Calculated properties

Crystal & Space group & Functional & Result \\
\hline
CsNaTiO3 & Cmcm & DFT-HSE06 & theoretical Eg^dir 5.22 eV; theoretical electronic band gap Eg with SOC included 5.16 eV \\
AgCd2IO6 & #146 & DFT-HSE06 & theoretical Eg^dir 1.54 eV; theoretical electronic band gap Eg with SOC included 1.41 eV; theoretical lowest direct bandgap including spin-orbit interaction 1.48 eV \\